First-principles data

Within ωB97M-V//r²SCAN+rVV10, the reaction O-Hf(C5H5)(NMe2)2* + H2 → O-HfH(C5H5)(NMe2)* + HNMe2 (co-reactant's ligand exchange; following O-H* + HfCp(NMe2)3 → O-Hf(C5H5)(NMe2)2* + HNMe2; the grafted Hf is bonded to one O of the surface) on α-cristobalite SiO2(101) surface with a single-silanol density of 4.9 nm⁻² (in-plane supercell area 1.63 nm²) (remark: not checked against measurements; other bonds change too) is found to have a reaction energy from separated reactants to separated products of 0.93 eV, an E_rxn with the gaseous product still adsorbed, relative to the separated reactants of -0.10 eV and a product desorption energy of 1.04 eV.
Within HSE06-D3(BJ)//r²SCAN+rVV10, the reaction O-H* + Ru(EtCp)2 → O-Ru(EtCp)* + EtCpH (Ru(EtCp)2 = bis(ethylcyclopentadienyl)ruthenium) at a full inhibitor layer of (dimethylamino)trimethylsilane (bound by SiMe3(NMe2) + H* → SiC3H9* + C2H7N; 3.4 per nm²), less one molecule per cell, on Si(100)-2×1 fully covered by H–Si–Si–OH dimers with the same orientation along the row (in-plane cell area 1.18 nm²) (remark: not checked against measurements) is found to have an E(adsorbed products) − E(separated reactants) of 1.52 eV.
the reaction Mo(C6H6)* → Mo* + C6H6* on Mo/N-terminated β-Mo2N(001) was studied in RPBE//rev-vdW-DF2 (remark: this method puts whole depositions too far uphill), where its energy change of the surface reaction, each species adsorbed on its own equals 0.40 eV.
NH2(a) + O(a) → NH(a) + OH(a) on CsCl-type RuSi(110) (Ru/Si-terminated) was studied in RPBE//rev-vdW-DF2 (remark: not checked against measurements), where its energy change of the surface reaction, each species adsorbed on its own equals -0.09 eV.
Within RPBE//rev-vdW-DF2, SiFN(CH3)2_ad → SiN(CH3)2_ad + F_ad on IrSi (011) (Si-terminated, axes b < a < c) (remark: not checked against measurements) is found to have an energy change of the surface reaction, each species adsorbed on its own of 0.45 eV.
the formation of SiH3SiH* and SiH3* from SiH3SiHSiH3* on (10-11)-oriented hexagonal MoSi2 with a terminating Si layer was studied in r²SCAN+rVV10//rev-vdW-DF2 (remark: not checked against measurements; the surface itself rearranges), where its energy change of the surface reaction, each species adsorbed on its own equals -1.28 eV.
*SiClI3 → *SiI3 + *Cl on t-WSi2(112) (tetragonal phase, Si-terminated) was studied in optB88-vdW//rev-vdW-DF2 (remark: not checked against measurements; an adsorbate has partly split), where its energy change of the surface reaction, each species adsorbed on its own equals -1.23 eV.
Within r²SCAN+rVV10//rev-vdW-DF2, the reaction Al(Cp)* → Al* + (Cp)* on Al-terminated θ-CuAl2(001) (remark: this method puts whole depositions too far uphill) is found to have an energy change of the surface reaction, each species adsorbed on its own of -0.28 eV.